Calculated properties

compound & system & functional & result \\
\hline
Ni$_3$GeTe$_2$ & two-dimensional structure, bilayer, 180° twist, Te on top of Ge & DFT-LDA & DOS within ~0.2 eV of E$_F$ 0.584 states/eV per atom; interlayer binding energy of the bilayer 0.396 J/m^2 \\
Ti$_2$PSe$_2$ & two-dimensional structure & TM & DOS within ~0.2 eV of E$_F$ 0.395 states/eV per atom \\
Mn$_2$SSe$_2$ & two-dimensional structure, bilayer, one layer rotated by 180°, Se directly above Se & SOGGA & DOS within ~0.2 eV of E$_F$ 0.454 states/eV per atom; spin polarization near the Fermi level 30.49 %; highest spin magnetic moment among all atomic sites 3.731 μB \\
TaSe$_2$ & two-dimensional structure & r2SCAN+D3(BJ) & DOS within ~0.2 eV of E$_F$ 0.577 states/eV per atom \\